Simulation summary

CaNi2Cu4 (space group #139)
functional: mBEEF
remark: doubtful: it includes the strain energy of another functional's geometry
formation energy: 0.0 eV atom⁻¹

Cs3Ag2Cl3Br2 (space group #139)
functional: HSE06
formation energy: -1.5 eV atom⁻¹

Fe2Pt3 (space group Fdd2)
functional: HSE06
remark: doubtful: it includes the strain energy of another functional's geometry
formation energy: -0.4 eV atom⁻¹

Ir3Zn7 (space group C2/m)
functional: LDA
remark: doubtful: it includes the strain energy of another functional's geometry
formation energy: -0.2 eV atom⁻¹

Mg2Pd2Ga3 (space group #12)
functional: PBEsol
formation energy: -0.6 eV atom⁻¹

TiVSn2S8 (space group P2/m)
functional: TM
remark: doubtful: it includes the strain energy of another functional's geometry
formation energy: -0.8 eV atom⁻¹

Ta2CrSe4Te2 (space group P3m1)
functional: rVV10
remark: not the ground state; doubtful
formation energy: -0.5 eV atom⁻¹

BaSr2Sc2O6 (space group #139)
functional: r2SCAN
formation energy: -3.3 eV atom⁻¹

ordered Hf0.75Ti0.25Au (space group #42)
functional: MACE-MPA-0 (machine-learned potential)
formation energy: -0.4 eV atom⁻¹

Ta5V4Mo (space group #8)
functional: r2SCAN
formation energy: 0.0 eV atom⁻¹

Sn3GeO6 (space group R3)
functional: MACE-MPA-0 (machine-learned potential)
remark: doubtful: it includes the strain energy of another functional's geometry
formation energy: -1.6 eV atom⁻¹

ScMnSi (space group #129)
functional: TM
remark: doubtful: it includes the strain energy of another functional's geometry
formation energy: -0.7 eV atom⁻¹

ordered BeSiP0.5Sb0.5As (space group #1)
functional: r2SCAN
formation energy: -0.2 eV atom⁻¹

BeZnTe2 (space group Pmc21)
functional: r2SCAN
formation energy: -0.5 eV atom⁻¹

Ca4H7F (space group #215)
functional: RPA@r2SCAN
formation energy: -1.1 eV atom⁻¹

In4SbSe3 (space group #139)
functional: r2SCAN
formation energy: -0.5 eV atom⁻¹

SnSeTe (space group #5)
functional: PBEsol+D3
formation energy: -0.2 eV atom⁻¹

Cd2HgZn2S5 (space group Cm)
functional: PBEsol
formation energy: -0.6 eV atom⁻¹

Fr2As3 (space group #69)
functional: r2SCAN
formation energy: -0.5 eV atom⁻¹

TaSn3SSe7 (space group Pm)
functional: BEEF-vdW
formation energy: -0.4 eV atom⁻¹

ordered W0.5Mo0.5S2 (space group #7), 2D sheet, thickness 1 layer
functional: MS-PBEl
remark: doubtful: it includes the strain energy of another functional's geometry
formation energy: -0.8 eV atom⁻¹

Li3AcAsP (space group #12)
functional: PBEsol
formation energy: -1.0 eV atom⁻¹

ScRhAu2 (space group I-4m2)
functional: r2SCAN
formation energy: -0.7 eV atom⁻¹

Sr2GaSbP (space group #11)
functional: r2SCAN
formation energy: -1.0 eV atom⁻¹

Ag3Cu4 (space group #107)
functional: mBEEF
remark: doubtful: it includes the strain energy of another functional's geometry
formation energy: 0.1 eV atom⁻¹

NbV3Rh4In2 (space group Amm2)
functional: PBEsol
formation energy: -0.3 eV atom⁻¹

MgCd2Se3 (space group #12)
functional: PBEsol
formation energy: -0.7 eV atom⁻¹

TlTaF6 (space group #225)
functional: r2SCAN
formation energy: -3.2 eV atom⁻¹

ScLaSe3 (space group #11)
functional: HSE06
formation energy: -2.0 eV atom⁻¹

PuPt2Si2 (space group P4/nmm)
functional: r2SCAN
remark: not the ground state; doubtful: it includes the strain energy of another functional's geometry
formation energy: -1.1 eV atom⁻¹

NbRu3 (space group #194)
functional: HSE06
remark: doubtful: it includes the strain energy of another functional's geometry
formation energy: -0.2 eV atom⁻¹

V2Pt3S3Se7 (space group #8)
functional: rVV10
formation energy: -0.5 eV atom⁻¹